DFT results

clean Si(001)-2×1, band of the umbrella of SiH3 bonded to Sn (one mode per cell) at the reacting site after the step SiH4(g) → SiH3* + H* (at the two atoms of one dimer (bare Si and bare Sn)), 2.4 nm² cell by PBEsol (remark: the product may have lower forms) → harmonic normal-mode frequency 786 cm-1
quartz (silicon dioxide) (P3$_2$21), B interstitial, charge +1, C1 symmetry, local vibrational mode: the highest of 3 by PBEsol at r2SCAN's lattice (remark: its lab check passed, but had no case like this; the structure may be metastable in r2SCAN) → mode frequency (harmonic) 1571 cm-1
β-Si$_3$N$_4$(0001) functionalized with NH$_2$ at 6.0/nm² and NH at 6.0/nm², band of the rock of NH2 bonded to two Si (one mode per cell) at the reacting site after the step N-H* + MoCl5 → N-MoCl4* + HCl, 1.5 nm² surface cell by rev-vdW-DF2 (remark: such values missed their lab check in r2SCAN+rVV10; the product may have lower forms; less sure, as it couples to atoms that were held) → harmonic normal-mode frequency 748 cm-1
OH-terminated amorphous Al$_2$O$_3$ (7.2 OH nm⁻²), band of the O-H stretch of OH bonded to two Al (the 2nd highest in wavenumber of 3 such; one mode per cell), 1.1 nm² surface cell by rev-vdW-DF2 (remark: such values missed their lab check in r2SCAN+rVV10; one small patch, and a learned potential made the glass) → harmonic normal-mode frequency 3591 cm-1
m-hafnia, C at the O position, charge -2, at a 4-fold site of O, C1 symmetry, local vibrational mode: the only one by r2SCAN (remark: its lab check passed, but had no case like this; may lie within the host's longitudinal optical band) → mode frequency (harmonic) 864 cm-1, ω$_{harm}$ (¹²C → ¹³C at the defect's C) 838 cm-1
gaseous FeCl2⁻, quartet, anion of: iron dichloride by ωB97X-D3(BJ) → harmonic frequency 1 of 4 (lowest to highest) 100 cm-1, harmonic frequency 2 of 4 (lowest to highest) 100 cm-1, harmonic frequency 3 of 4 (lowest to highest) 283 cm-1, harmonic frequency 4 of 4 (lowest to highest) 400 cm-1
gaseous SiF2I⁻, singlet, anion of: difluoroiodosilyl radical by ωB97X-D3(BJ) → harmonic frequency 1 of 6 (lowest to highest) 144 cm-1, harmonic frequency 2 of 6 (lowest to highest) 152 cm-1, harmonic frequency 3 of 6 (lowest to highest) 294 cm-1, harmonic frequency 4 of 6 (lowest to highest) 345 cm-1, harmonic frequency 5 of 6 (lowest to highest) 740 cm-1, harmonic frequency 6 of 6 (lowest to highest) 749 cm-1
2H-tungsten disulphide (P6$_3$/mmc), H interstitial, 2H polytype, at the measured lattice, charge 0, Cs symmetry, local vibrational mode: the 3rd highest of 4, a bend or wag of H across its bond to S by PBEsol → mode frequency (harmonic) 481 cm-1
bixbyite In2O3 (Ia-3), N on O's site next to Si on In's site, charge +3, C1 symmetry, local vibrational mode: the 6th highest of 6, mostly of atoms other than the defect's N and Si, in a phonon gap by r2SCAN (remark: its lab check passed, but had no case like this; may lie within the host's longitudinal optical band) → mode frequency (harmonic) 271 cm-1, harmonic wavenumber for ²⁸Si → ³⁰Si isotopic substitution at the Si atom of the defect 270 cm-1
hydrogen-terminated germanium (100)-(2×1) with one hydrogen atom at each end of every dimer, band of the antisymmetric N-C stretch of CH3 bonded to N (mixed with the skeletal bend at Ge bonded to three Ge and N; rock of CH3 bonded to N; one mode per cell) at the reacting site after the step Ge-H* + SiMe3(NMe2) → Ge-NMe2* + SiHMe3, 1.3 nm² surface cell by r2SCAN+rVV10 (remark: the product may have lower forms) → harmonic normal-mode frequency 1180 cm-1, ν̃_harm with H replaced by ²H 1170 cm-1
gaseous TeH(SH)⁺, doublet, cation of: hydrido(sulfanyl)tellurium by ωB97X-D3(BJ) → harmonic frequency 1 of 6 (lowest to highest) 402 cm-1, harmonic frequency 2 of 6 (lowest to highest) 446 cm-1, harmonic frequency 3 of 6 (lowest to highest) 628 cm-1, harmonic frequency 4 of 6 (lowest to highest) 900 cm-1, harmonic frequency 5 of 6 (lowest to highest) 2203 cm-1, harmonic frequency 6 of 6 (lowest to highest) 2713 cm-1
bare AlN(10-10), band of the antisymmetric Al-N stretch of N bonded to two Al and Mo (mixed with the skeletal bend at Mo bonded to Cl, N and two O; one mode per cell) at the reacting site after the step MoO2Cl2 → MoO2Cl* + Cl*, 0.9 nm² surface cell by r2SCAN+rVV10 (remark: the product may have lower forms) → harmonic normal-mode frequency 710 cm-1